First-principles data

We ran HSE on BaSiO3 (C2/c) (temperature: 300) and found that its κL,c (300 K, BTE, HSE06) is 2.46 W/(m K).
We ran HSE on CsCuO (I4/mmm) (temperature: 300) and found that its κL,c (300 K, BTE, HSE06) is 0.88 W/(m K).
We ran HSE on hexagonal YGaO3 (P6_3cm) (temperature: 300) and found that its κL,c (300 K, BTE, HSE06) is 13.48 W/(m K).
When Cu2InAlSe4 (I-4) (temperature: 300) is calculated with HSE, the κL,c (300 K, BTE, HSE06) is 5.13 W/(m K).